formula & system & method & mass-weighted displacement ΔQ between the charge states (-1/-2) [amu^½ Å] & largest displacement of an atom between the charge states (-1/-2) [Å] \\
\hline
baddeleyite-type hafnium oxide & Pd replacing Hf (PdHf), overall spin moment 1 μB when the defect charge is -1, 0 μB when it is -2, metastable arrangement when it is -1 & r2SCAN meta-GGA & 5.70 & 0.48 \\